bare C54-TiSi2(001), MoCl5 adsorbed on a full inhibitor layer of ethanol (bound by EtOH → C2H5O* + H*; 5.1 per nm²), 1.57 nm² cell | transition-state theory on rev-vdW-DF2//r²SCAN+rVV10 (remark: not checked against measurements; the adsorbed precursor is ionized, so this holds only at about one per cell; the slab has a lower form; with estimated vibrations) | k_B T² d ln k_des/dT for molecular desorption at 400 °C: 1.10 eV | log10[k_des,mol (s⁻¹)] at 250 °C: 6.2 | log10[k_des,mol (s⁻¹)] at 400 °C: 8.6 | log10[k_des,mol (s⁻¹)] at 550 °C: 10.1
methylated amorphous SiO2 with 2.8 Si-CH3/nm² and 1.4 OH/nm² (model of SiOCH), tris(dimethylamino)silane adsorbed on a full inhibitor layer of (dimethylamino)trimethylsilane (bound by SiMe3(NMe2) + H* → SiC3H9* + C2H7N; 0.7 per nm²), 1.45 nm² cell | HSE06-D3(BJ)//r²SCAN+rVV10 (remark: not checked against measurements; one patch of a glass that a learned potential made; the slab may have a lower form) | adsorption energy for molecular (undissociated) adsorption, negative if favourable: -0.84 eV
amorphous HfO2 with 6.7×10¹⁴ OH/cm², reaction Hf(NEtMe)4 → HfC12H32N4(H)* (in which the surface's O-H bond parts, with what it took from the surface in brackets; Hf(NEtMe)4 = tetrakis(ethylmethylamido)hafnium) at a full inhibitor layer of ethanol (bound by EtOH + OH* → C2H5O* + H2O; 5.9 per nm²), less one molecule per cell,, 1.19 nm² cell, gas at 10 Pa | transition-state theory on r²SCAN+rVV10 (remark: not checked against measurements; a product has no bond to the surface, and might desorb; an unconfirmed saddle; crowded by its periodic images; one patch of a glass that a learned potential made; the product can fall back, so it assumes a further step that takes 1 s; with estimated vibrations) | log10(net TOF / s⁻¹) at 150 °C, without competing reactions: -15.3 | log10(net TOF / s⁻¹) at 250 °C, without competing reactions: -15.9 | log10(net TOF / s⁻¹) at 350 °C, without competing reactions: -16.3
amorphous Al2O3 with 7.2×10¹⁴ OH/cm², reaction O-H* + SiH2Cl2 → O-SiH2Cl* + HCl, 1.11 nm² cell | rev-vdW-DF2//r²SCAN+rVV10 (remark: r2SCAN+rVV10 missed its lab check on barriers; a lower path may exist; an adduct forms first, over the path's highest saddle; one patch of a glass that a learned potential made; other bonds change too; the saddle covers only part of the step; the slab has a lower form) | transition-state energy (relative to the separated reactants, after an earlier step): -0.73 eV
bare Ru(0001) versus hydroxylated rutile SnO2(110), with 4.7 terminal OH and 4.7 bridging OH per nm², initial uptake of bis(ethylcyclopentadienyl)ruthenium with no inhibitor, precursor at 10 Pa | transition-state theory on optB88-vdW//r²SCAN+rVV10 (no better than guessing on published processes) (remark: r2SCAN+rVV10 missed its lab check on sticking probabilities; first steps on ideal surfaces, not a film's selectivity; this approach missed its lab check on selectivity; uptake on Ru(0001) may be too high) | log10 of the uptake selectivity for Ru(0001) over SnO2 (ratio of rates) at 150 °C: 13.5 | log10 of the uptake selectivity for Ru(0001) over SnO2 (ratio of rates) at 250 °C: 11.7 | log10 of the uptake selectivity for Ru(0001) over SnO2 (ratio of rates) at 350 °C: 10.4
bare ruthenium(0001), HfCl4 adsorbed on a full inhibitor layer of 1-hexene (bound by BuCHCH2 → C6H11* + ½ H2; 4.4 per nm²), less one molecule per cell,, 1.57 nm² cell | r²SCAN+rVV10 (remark: it binds more strongly between the inhibitors) | closest Hf···H contact, Hf of the molecule to H of an inhibitor: 3.07 Å | precursor Hf height above the top non-hydrogen atom of the undisturbed layer: -1.6 Å | net Bader charge on the adsorbed molecule: -0.02 e
amorphous Ta2O5 carrying chemisorbed O-MoO2(acac)* (from MoO2(acac)2 + O-H*, Hacac eliminated), 4.7 OH per nm², reaction MoO2(acac)* + H2 → MoHO(OH)(acac)*, 1.27 nm² cell, gas at 10 Pa | transition-state theory on rev-vdW-DF2//r²SCAN+rVV10 (remark: not checked against measurements; one patch of a glass that a learned potential made; the precursor's own reaction is doubtful; the product can fall back, so it assumes a further step that takes 1 s; the reference surface relaxed to a lower form; the slab has a lower form; with estimated vibrations) | log10(net TOF / s⁻¹) at 150 °C, without competing reactions: -21.4 | log10(net TOF / s⁻¹) at 250 °C, without competing reactions: -19.4 | log10(net TOF / s⁻¹) at 350 °C, without competing reactions: -18.1 | log10(net TOF / s⁻¹) at 450 °C, without competing reactions: -17.2
bare tungsten(110), reaction C4H9S* → C4H8 + SH* at a full inhibitor layer of butanethiol (bound by BuSH → C4H9S* + ½ H2; 6.1 per nm²), 1.48 nm² cell | rev-vdW-DF2//r²SCAN+rVV10 (remark: r2SCAN+rVV10 missed its lab check on layers' densities and losses) | ΔE‡: 1.75 eV | highest barrier measured from an on-path minimum: 2.02 eV | ΔE_rxn (adsorbed products): 1.55 eV | reaction energy ΔE, products fully separated: 1.91 eV | byproduct desorption energy, E_des: 0.36 eV
β-Si3N4(0001) with 6.0 OH and 6.0 NH per nm², carrying the product of O-H* + RuCpEt(CO)2 → O-Ru(C5H5)(CO)2* + C2H6, reaction Ru(C5H5)(CO)2* + H2 → RuH(C5H5)(CO)2* + H* (with that H on an atom that held the fragment), 1.50 nm² cell | optB88-vdW//r²SCAN+rVV10 (remark: not checked against measurements; the slab has a lower form) | surface reaction barrier starting from the adsorbed state: 1.44 eV | ΔE‡ relative to the separated reactants: 1.33 eV
bare copper(111), bis(ethylcyclopentadienyl)ruthenium adsorbed on a full inhibitor layer of thiophene (bound by thiophene → C4H3S* + ½ H2; 4.7 per nm²), 1.48 nm² cell, gas at 10 Pa | transition-state theory on optB88-vdW//r²SCAN+rVV10 (remark: not checked against measurements; with estimated vibrations) | log10 θ_mol,eq (fractional, non-reactive) at 250 °C: -6.4
pristine (100) surface of TiN, reaction [C7H6O]* + Ru(tmm)(CO)3 → [C7H6O]Ru(tmm)(CO)2* + CO (Ru(tmm)(CO)3 = tricarbonyl(trimethylenemethane)ruthenium) at a full inhibitor layer of benzaldehyde (bound by benzaldehyde → benzaldehyde*; 2.2 per nm²), 1.78 nm² cell, gas at 10 Pa | transition-state theory on rev-vdW-DF2//r²SCAN+rVV10 (remark: not checked against measurements; a higher saddle may lie on the way; an unconfirmed saddle; its electronic state is in doubt; other bonds change too; with estimated vibrations) | Arrhenius activation energy of the surface reaction starting from the adsorbed state at 250 °C: 1.59 eV | lg(k/s⁻¹) for the reaction starting from the adsorbed state, 250 °C: -2.2 | log10(k_rev/s⁻¹) at 250 °C: 8.5
hydrogen-terminated 4H-SiC(0001) surface with one H bonded to each topmost Si, reaction Si-H* + MoF6 → Si-MoF5* + HF, 0.98 nm² cell | r²SCAN+rVV10 (remark: not checked against measurements; on the hexagonally stacked one of this polytype's two terraces) | E(adsorbed products) − E(separated reactants): 1.46 eV | reaction energy between isolated reactants and isolated products: 1.69 eV | byproduct desorption energy, E_des: 0.23 eV
(NH2 + H)/Si(100)-(2×1) (1 NH2 and 1 H per dimer, all NH2 on the same side of the row), reaction N-H* + Hf(NMe2)4 → N-Hf(NMe2)3* + HNMe2 (Hf(NMe2)4 = tetrakis(dimethylamido)hafnium) at a full inhibitor layer of butanethiol (bound by BuSH + NH2* → C4H9S* + NH3; 3.4 per nm²), less one molecule per cell,, 1.18 nm² cell | rev-vdW-DF2//r²SCAN+rVV10 (remark: not checked against measurements; an unconfirmed saddle) | ΔE‡ relative to the separated reactants: 0.20 eV | surface reaction barrier starting from the adsorbed state: 0.96 eV
chlorine-passivated Si0.5Ge0.5(100)-(2×1) surface with a single Cl on every dimer atom, reaction Cl* + Si3H8 → SiH3* + SiH2(SiH3)Cl, 1.22 nm² cell, gas at 10 Pa | transition-state theory on rev-vdW-DF2//r²SCAN+rVV10 (remark: this method missed its lab check on sticking probabilities; a lower path may exist; one random arrangement of the alloy; with estimated vibrations) | lg(k/s⁻¹) for the reaction starting from the adsorbed state, 250 °C: -5.6
bare platinum(111), HfCl4 adsorbed on a full inhibitor layer of pyridine (bound by pyridine → C5H4N* + ½ H2; 4.2 per nm²), 1.67 nm² cell | r²SCAN+rVV10 (remark: not checked against measurements) | adsorption energy for molecular (undissociated) adsorption, negative if favourable: -0.60 eV
bare NiAl(110), MoF6 adsorbed, 0.92 nm² cell, gas at 10 Pa | transition-state theory on r²SCAN+rVV10 (remark: not checked against measurements; the adsorbed molecule has a nearly broken bond) | log10 θ_mol,eq (fractional, non-reactive) at 250 °C: 0.0